Calculated properties

PET-MAD-S 1.6 (machine-learned potential) gives GaInPSb (space group R3m) (uniaxial [0001] strain of +1.6%) a strain energy of 2.160 meV/atom and an axial stress under uniaxial loading (tensile positive) of 1.575 GPa. DFT (PBE) gives 3C-aluminum nitride (+1.5% strain along [111], no Poisson relaxation) a strain energy of 3.138 meV/atom and an axial stress under uniaxial loading (tensile positive) of 6.337 GPa. PBE+D3(BJ) predicts that Ta₂W₂Se₅Te₃ (space group P3m1) (under biaxial strain of -0.75% in the (0001) plane) has a strain energy of 0.924 meV/atom and a half-trace of the in-plane stress tensor (compression negative) of -0.911 GPa. optB88-vdW gives Ga₂NP (space group P4̄m2) (uniaxial [100] strain of -1.2%) a strain energy of 1.353 meV/atom and an axial stress under uniaxial loading (tensile positive) of -2.228 GPa. DFT-LDA predicts that PbSnSSe (space group Pmm2) (under biaxial strain of -1.5% in the (001) plane) has a strain energy of 4.117 meV/atom and a half-trace of the in-plane stress tensor (compression negative) of -1.745 GPa. MACE-MPA-0 (machine-learned potential) gives AgScSe2 (space group I41/amd) (+2% uniaxial strain along [110], other dimensions held) a strain energy of 2.614 meV/atom and an axial stress under uniaxial loading (tensile positive) of 1.810 GPa. DFT (PBE) gives K3NaCr2O8 (space group P-3m1) (-3% uniaxial strain along [0001]) a strain energy of 3.417 meV/atom and an axial stress under uniaxial loading (tensile positive) of -2.123 GPa. PET-OMat-S+D3(BJ) (machine-learned potential) predicts that YGdO₃ (space group P3m1) (+2% strain along [11̄00], no Poisson relaxation) has a strain energy of 3.939 meV/atom and an axial stress under uniaxial loading (tensile positive) of 4.506 GPa.